{"formula": "tetragonal WHfO4", "sg": "I41md, no. 109", "case": "(110)-oriented surface, thickness t = 9.6 Å", "xc": "PET-OMAD-S (machine-learned potential)", "surface energy [J/m²]": 1.29}
{"formula": "trigonal SnGa2Co2", "sg": "P-3m1, no. 164", "case": "(0001)-oriented surface, thickness t = 4.9 Å", "xc": "HSE", "remark": "doubtful: it includes the strain energy of another functional's geometry", "surface energy [J/m²]": 1.52}
{"formula": "tetragonal WFe5Si4", "sg": "P4/mmm, no. 123", "case": "(110)-oriented surface, thickness t = 7.7 Å", "xc": "GGA-PBEsol", "surface energy [J/m²]": 2.59}
{"formula": "tetragonal SnV2", "sg": "I4/mmm, no. 139", "case": "(100)-oriented surface, thickness t = 6.5 Å", "xc": "MACE-MPA-0 (machine-learned potential)", "surface energy [J/m²]": 1.72}
{"formula": "orthorhombic perovskite NbSrO3", "case": "(001)-oriented surface, thickness t = 11.3 Å", "xc": "r2SCAN+D3(BJ)-ATM", "surface energy [J/m²]": 1.60}
{"formula": "TaFe4Al3", "sg": "P4/mmm", "case": "(110) surface, 10.3 Å film", "xc": "PET-OMat-S (machine-learned potential)", "surface energy [J/m²]": 2.04}
{"formula": "ullmannite-type BiIrTe", "case": "(001)-oriented surface, thickness t = 16.3 Å", "xc": "HSE12", "remark": "doubtful: it includes the strain energy of another functional's geometry", "surface energy [J/m²]": 0.97}
{"formula": "orthorhombic plutonium", "sg": "Fddd, no. 70", "case": "(010)-oriented surface, thickness t = 6.9 Å", "xc": "MS-B86bl", "remark": "doubtful: it includes the strain energy of another functional's geometry", "surface energy [J/m²]": 2.31}
{"formula": "B20 AlPt", "case": "(001)-oriented surface, thickness t = 9.7 Å", "xc": "MEAM (force field)", "surface energy [J/m²]": 1.40}
{"formula": "trigonal BeBaPH", "sg": "P3m1, no. 156", "case": "(11-20)-oriented surface, thickness t = 6.0 Å", "xc": "r2SCAN+D4", "surface energy [J/m²]": 0.69}
{"formula": "monoclinic In2Ag8Mg", "sg": "C2/m, no. 12", "case": "(100)-oriented surface, thickness t = 13.9 Å", "xc": "r²SCAN", "surface energy [J/m²]": 0.85}
{"formula": "NbRuP", "sg": "Pnma", "case": "(010) surface, 5.6 Å film", "xc": "MACE-MPA-0 (machine-learned potential)", "surface energy [J/m²]": 2.21}
{"formula": "USb", "sg": "Pm-3m", "case": "(110) surface, 13.0 Å film", "xc": "MACE-MPA-0 (machine-learned potential)", "surface energy [J/m²]": 0.74}
{"formula": "Ti2CoAl", "sg": "R3m", "case": "(11-20) surface, 4.3 Å film", "xc": "GGA-PBEsol", "surface energy [J/m²]": 1.93}
{"formula": "rhombohedral Al2Ga3P2Sb3", "sg": "R3m, no. 160", "case": "(11-20)-oriented surface, thickness t = 4.1 Å", "xc": "DFT-LDA", "remark": "doubtful: it includes the strain energy of another functional's geometry", "surface energy [J/m²]": 0.57}
{"formula": "monoclinic AlAuS2", "sg": "C2/c, no. 15", "case": "(001)-oriented surface, thickness t = 14.6 Å", "xc": "r2SCAN+SOC", "surface energy [J/m²]": 0.37}